Simulation summary

Compound	Case	Functional	Remark	Result
MgSiO<sub>3</sub> glass	reaction Si-O + HF → Si-F + H-O of one molecule with one Si-O bond, for one 1.64 Å Si–O bond chosen for a low-energy transition state, attacked Si bonded to 4 O, leaving O bonded to 1 Si and 2 Mg at 125° and 141° to that bond	rev-vdW-DF2 on r2SCAN+rVV10 geometries	the same calculation in r2SCAN+rVV10 missed its lab check on reaction energies; a learned potential made the glass; other bonds change too; the search is unsure in glasses with a metal; the molecule splits at another bond first	product-state energy with the free molecule plus empty glass as the zero of energy (negative = more stable) -0.74 eV
gas-phase electron-impact dissociative ionization SnH(OH)2 + e⁻ → H⁺ + Sn(OH)2 + 2e⁻	-	PBE0-D3(BJ)//ωB97X-D3(BJ)	not checked against measurements	thermochemical onset at 0 K 14.56 eV